First-principles data

Q: What does DFT-HSE06 give for a Mo_Ti center in rutile TiO2 (net magnetization 0 μB (q = +2), 1 μB (q = +1)) (remark: depends on the cell's size; from an extrapolated curve; such barriers missed their lab check, and real ones can be far lower)?
A: The classical barrier for electron capture at charge state +2 (configuration-coordinate diagram) is 0.00 eV.